Computed values

compound  space group  method  remark  result
orthorhombic HfRu6Ga5  Cmmm, orthorhombic  DFT (r2SCAN)  -  calculated VBM–CBM gap 0.00 eV
trigonal ScMgAu2Ga2  P-3m1, trigonal  DFT (r2SCAN)  -  L* value 75; a* 3; color parameter b* 0.00; chroma in the CIE L*a*b* colour space 3
C2H3CuN4S  P21/c  r2SCAN+rVV10  -  energy above the hull (EAH) 286 meV per atom; cohesive energy per atom 4.37 eV per atom; mass density 2.63 g/cc
BaFe4Sb12  Im-3  DFT (r2SCAN)  -  shortest Fe–Sb distance 2.59 Å; shortest Ba–Sb distance 3.48 Å
tetragonal Ta5NbRh2  P-4m2, tetragonal  DFT (r2SCAN)  -  density of states at the Fermi level 0.40 per eV per atom
Y2PdAg6  C2/m  DFT (r2SCAN)  -  average Bader volume of Y 15.0 Å3; average Bader volume of Pd 21.8 Å3; average Bader volume of Ag 20.5 Å3
orthorhombic Zn(H2PO2)2  Pmma, orthorhombic  r2SCAN+rVV10  -  hole eff. mass (c direction) 1.6 mₑ; a-axis hole effective mass 2.7 mₑ; hole effective mass along the b axis 5.5 mₑ
monoclinic SrAg2GeSe2S2  C2, monoclinic  r2SCAN shifted to the HSE06 gap  -  RI (589 nm, ⊥ bc plane) 2.58; n_b(589 nm) 2.83; refractive index along the c axis at 589 nm 2.86
monoclinic La6PSe5  C2/m, monoclinic  r2SCAN+rVV10  -  bulk elastic modulus 75 GPa
Ca2NiWO6  C2/m  r2SCAN+U  -  average nickel spin moment with its induced spin polarisation included 2 μ_B
tetragonal PrPdSb2  P4/nmm, tetragonal  r2SCAN+rVV10  metallic, and in good metals electrons carry most of the heat  bulk/shear modulus ratio 2.23; longitudinal wave speed c_L 3.81 km s⁻¹; S-wave velocity V_S 2.02 km s⁻¹; Debye-averaged speed of sound 2.26 km s⁻¹; Debye temperature 230 K; κ_min 0.51 W/(m K)
CsScH2As2O8  P-1  r2SCAN shifted to the HSE06 gap  -  refractive index n at 26° from [100] (λ = 589 nm) 1.67; n (λ = 589 nm, E at 49° to c) 1.70; n(589 nm) at 40° from the b axis 1.72
orthorhombic Ba4Y2Fe2O11  Pmc2_1, orthorhombic  r2SCAN+U  -  bulk/shear modulus ratio 1.86; longitudinal wave speed c_L 5.54 km s⁻¹; S-wave velocity V_S 3.10 km s⁻¹; Debye-averaged speed of sound 3.45 km s⁻¹; Debye temperature 411 K; κ_min 1.0 W/(m K)
Pt2ZnAl  I4/mmm  DFT (r2SCAN)  -  zz component of the Zn electric-field-gradient tensor in its principal axis system -2.10 ×10²¹ V/m²; EFG asymmetry (Zn) 0.00; magnitude of the Zn quadrupole coupling constant 6.21 MHz; highest zero-field quadrupole resonance frequency of the Zn nuclei 1.86 MHz; zz component of the Al electric-field-gradient tensor in its principal axis system -0.95 ×10²¹ V/m²; EFG asymmetry (Al) 0.00
Zn3B7O13Cl  R3c  DFT (r2SCAN)  -  energy above the hull (EAH) 0.0 meV per atom; cohesive energy per atom 5.94 eV per atom; mass density 3.88 g/cc
orthorhombic NiCo2O4  Imma, orthorhombic  r2SCAN+U shifted to the HSE06 gap  -  a-axis refractive index at 589 nm 2.50; n_b(589 nm) 2.58; refractive index along the c axis at 589 nm 2.50